{"compound": "atomic F adsorbed on fluorinated hexagonal La2O3(0001), with 15.0 F per nm²", "system": "coverage 0.83 per nm²", "method": "RPBE-D3//r2SCAN+rVV10", "remark": "not checked against measurements; one of several forms of this termination; the surface is metastable, as it has a lower form; a bond of the surface opens", "adsorption energy (negative if bound) [eV]": -2.95, "adsorption energy relative to ½ F2 [eV]": -1.97}
{"compound": "GeH4 on H-terminated Si(111), all top-layer Si dangling bonds capped by H", "system": "coverage 0.87 per nm², intact", "method": "RPBE-D3//r2SCAN+rVV10", "remark": "not checked against measurements", "adsorption energy (negative if bound) [eV]": -0.15}
{"compound": "WF6 on amorphous SiO2 (4.1 F per nm²)", "system": "coverage 0.69 per nm², intact", "method": "RPBE-D3//r2SCAN+rVV10", "remark": "not checked against measurements; one small patch, and a learned potential made the glass; the surface is metastable, as it has a lower form", "adsorption energy (negative if bound) [eV]": -0.48}
{"compound": "AlMe3 adsorbed on bare Au(111)", "system": "coverage 0.86 per nm², intact", "method": "r2SCAN+rVV10", "remark": "this method missed its lab check; the real surface's reconstruction is left out; counts from the monomer, though the vapour can be largely dimers", "adsorption energy (negative if bound) [eV]": -1.02}
{"compound": "EtOH adsorbed on hydroxylated monoclinic HfO2(-111), with 2.3 terminal OH and 2.3 bridging OH per nm²", "system": "coverage 0.76 per nm², intact", "method": "r2SCAN+rVV10", "remark": "not checked against measurements", "adsorption energy (negative if bound) [eV]": -1.49}
{"compound": "Si2H6 on Si-precovered Ir(111) (7.8 Si/nm²)", "system": "1.03 nm² cell", "method": "RPBE//rev-vdW-DF2", "remark": "the same calculation in rev-vdW-DF2 missed its lab check on clean surfaces", "adsorption energy E_ads (negative = bound) [eV]": 0.23}
{"compound": "CH4 adsorption on clean Ia-3 Y2O3(111)", "system": "coverage 0.52 per nm², intact", "method": "HSE06-D3//r2SCAN+rVV10", "adsorption energy (negative if bound) [eV]": -0.37}
{"compound": "HCl adsorbate on a clean GaSb(110) substrate", "system": "coverage 0.63 per nm², intact", "method": "rev-vdW-DF2//r2SCAN+rVV10", "remark": "the same calculation in r2SCAN+rVV10 missed its lab check", "adsorption energy (negative if bound) [eV]": -0.40}
{"compound": "H2O adsorbed on Al/Ir-terminated IrAl(110)", "method": "RPBE//rev-vdW-DF2", "remark": "the same calculation in rev-vdW-DF2 missed its lab check", "adsorption energy E_ads (negative = bound) [eV]": -0.24}
{"compound": "Ru(C2H5)Cp(CO)2 adsorbed on Ru(0001) precovered with 10.1 H per nm²", "system": "1.59 nm² cell", "method": "r2SCAN+rVV10//rev-vdW-DF2", "remark": "the same calculation in rev-vdW-DF2 missed its lab check on clean surfaces; the search may have missed a lower arrangement of the layer", "adsorption energy E_ads (negative = bound) [eV]": -2.92, "E_ads − E_ads(clean surface), positive if weaker [eV]": 0.40}
{"compound": "CH3F on amorphous Al2O3 with 7.2 OH/nm²", "system": "coverage 0.90 per nm², intact", "method": "HSE06-D3//r2SCAN+rVV10", "remark": "not checked against measurements; one small patch, and a learned potential made the glass; the surface is metastable, as it has a lower form", "adsorption energy (negative if bound) [eV]": -0.53}
{"compound": "GaN(10-10) with one NH2 on each top Ga and one H on each top N, with adsorbed HF", "system": "coverage 1.01 per nm², intact", "method": "rev-vdW-DF2//r2SCAN+rVV10", "remark": "not checked against measurements; at best metastable, as a reacted form is lower in r2SCAN+rVV10", "adsorption energy (negative if bound) [eV]": -0.56}
{"compound": "N2O on the TiN(111) surface passivated by 1 ML of oxygen in the next nitrogen lattice sites, a third of it O-H groups and the rest bare O", "system": "coverage 1.08 per nm², intact", "method": "rev-vdW-DF2", "remark": "not checked against measurements; an idealized termination; at best metastable, as a reacted form is lower in r2SCAN+rVV10", "adsorption energy (negative if bound) [eV]": -0.34}
{"compound": "SiHCl3 adsorbed on bare anatase TiO2(101)", "system": "coverage 0.86 per nm², intact", "method": "RPBE-D3//r2SCAN+rVV10", "remark": "not checked against measurements; at best metastable, as a reacted form is lower in r2SCAN+rVV10", "adsorption energy (negative if bound) [eV]": -0.57}
{"compound": "CO2 adsorbed on 4H-SiC(0001), with one OH on each top Si atom", "system": "coverage 1.02 per nm², intact", "method": "RPBE-D3//r2SCAN+rVV10", "remark": "not checked against measurements; an idealized termination", "adsorption energy (negative if bound) [eV]": -0.19}
{"compound": "iPrOH adsorbed on Mo(110), with half a layer of O in threefold hollows (2×1)", "system": "coverage 0.89 per nm², intact", "method": "r2SCAN+rVV10", "remark": "not checked against measurements", "adsorption energy (negative if bound) [eV]": -1.21}
{"compound": "AlH(N(CH3)2)2 adsorbed on Al-terminated Al3Ti(110)", "method": "RPBE//rev-vdW-DF2", "remark": "the same calculation in rev-vdW-DF2 missed its lab check", "adsorption energy E_ads (negative = bound) [eV]": -1.51, "E_form using solid Al and CH4, NH3 and H2 gases as references [eV]": 3.05}
{"compound": "In(NMe2)3 adsorbed on bare Cu(111)", "system": "coverage 0.67 per nm², intact", "method": "vdW-DF2", "remark": "the same calculation in r2SCAN+rVV10 missed its lab check; counts from the monomer, though the vapour can be largely dimers", "adsorption energy (negative if bound) [eV]": -1.88}
{"compound": "Si2Cl6 on β-Si3N4(0001) with 6.0 F and 6.0 NH per nm²", "system": "coverage 0.67 per nm², intact", "method": "HSE06-D3//r2SCAN+rVV10", "remark": "not checked against measurements", "adsorption energy (negative if bound) [eV]": -0.69}
{"compound": "PtO on Pt(111)", "method": "optB88-vdW//rev-vdW-DF2", "remark": "the same calculation in rev-vdW-DF2 missed its lab check", "adsorption energy E_ads (negative = bound) [eV]": -3.98, "energy of formation from Pt(s), H2O(g) and H2(g) [eV]": 2.10}
{"compound": "HCN on the Si/Ti-terminated C54 TiSi2(131) surface (a < b < c setting)", "method": "optB88-vdW//rev-vdW-DF2", "remark": "the same calculation in rev-vdW-DF2 missed its lab check; the surface itself rearranges", "adsorption energy E_ads (negative = bound) [eV]": -2.12, "E_form (ref. CH4(g), NH3(g), H2(g)) [eV]": 0.98}
{"compound": "Me3Al on the unpassivated In0.5Ga0.5As(110) surface", "system": "coverage 0.69 per nm², intact", "method": "rev-vdW-DF2//r2SCAN+rVV10", "remark": "the same calculation in r2SCAN+rVV10 missed its lab check; the alloy is an ordered stand-in; counts from the monomer, though the vapour can be largely dimers", "adsorption energy (negative if bound) [eV]": -0.97}
{"compound": "SiCl2 on the Ni/Si-terminated (111) surface of NiSi", "method": "optB88-vdW//rev-vdW-DF2", "remark": "the same calculation in rev-vdW-DF2 missed its lab check", "adsorption energy E_ads (negative = bound) [eV]": -2.39, "E_form (ref. HCl(g), SiH4(g), H2(g)) [eV]": -2.64}
{"compound": "O3/Ge(100) adsorption system, bare p(2×2) substrate with buckled dimers", "system": "coverage 0.78 per nm², intact", "method": "rev-vdW-DF2//r2SCAN+rVV10", "remark": "the same calculation in r2SCAN+rVV10 missed its lab check; at best metastable, as a reacted form is lower in r2SCAN+rVV10", "adsorption energy (negative if bound) [eV]": -3.27}